Computed values

When chalcopyrite cadmium tin arsenide (-0.5% biaxial strain in the (100) plane) is calculated with PET-OMat-S (machine-learned potential), the energy relative to the unstrained cell is 0.228 meV/atom and the mean in-plane stress, positive in tension is -0.255 GPa. When L10 NiFe [P4/mmm] (+3% uniaxial strain along [100], other dimensions held) is calculated with DFT-PBEsol (remark: doubtful), the energy relative to the unstrained cell is 11.12 meV/atom. We ran EAM (force field) on B2 nickel monoaluminide (+2% uniaxial strain along [110], other dimensions held) and found that its energy relative to the unstrained cell is 3.860 meV/atom and its uniaxial stress, positive in tension is 5.314 GPa. When orthorhombic AlB2N3 [Imm2] (-1% biaxial strain in the (010) plane) is calculated with DFT-PBEsol, the energy relative to the unstrained cell is 3.155 meV/atom and the mean in-plane stress, positive in tension is -6.906 GPa. We ran DFT-PBEsol on hexagonal lithium peroxide [P63/mmc] (-0.8% biaxial strain in the (10-10) plane) and found that its energy relative to the unstrained cell is 0.640 meV/atom and its mean in-plane stress, positive in tension is -1.459 GPa. We ran r²SCAN+D4 on monoclinic Hg4Mg2Se5S [Cm] (+1.5% biaxial strain in the (100) plane, other dimensions held) and found that its energy relative to the unstrained cell is 4.337 meV/atom and its mean in-plane stress, positive in tension is 1.636 GPa. When cubic copper(I) tetracyanoborate [P-43m] (+2.4% biaxial strain in the (111) plane, other dimensions held) is calculated with r²SCAN+D3(BJ), the energy relative to the unstrained cell is 7.769 meV/atom and the mean in-plane stress, positive in tension is 3.178 GPa. We ran rev-vdW-DF2 on monoclinic ordered Sn0.5Ge0.5S0.5Te0.5 [Pm] (+0.5% biaxial strain in the (100) plane) and found that its energy relative to the unstrained cell is 0.253 meV/atom and its mean in-plane stress, positive in tension is 0.260 GPa. When wurtzite boron phosphide (-1.6% uniaxial strain along [0001]) is calculated with GFN1-xTB (tight binding), the energy relative to the unstrained cell is 4.046 meV/atom and the uniaxial stress, positive in tension is -6.837 GPa. When BC8 silicon (+1.5% uniaxial strain along [001]) is calculated with TPSS, the energy relative to the unstrained cell is 2.188 meV/atom and the uniaxial stress, positive in tension is 2.531 GPa. We ran DFT-PBEsol on rhombohedral magnesium germanium nitride [R-3m] (+0.5% uniaxial strain along [11-20]) and found that its energy relative to the unstrained cell is 0.266 meV/atom and its uniaxial stress, positive in tension is 1.936 GPa. We ran PET-OMat-S (machine-learned potential) on monoclinic Zn3Mg3S2Te3Se [Cm] (-2% uniaxial strain along [010]) and found that its energy relative to the unstrained cell is 2.002 meV/atom and its uniaxial stress, positive in tension is -1.187 GPa.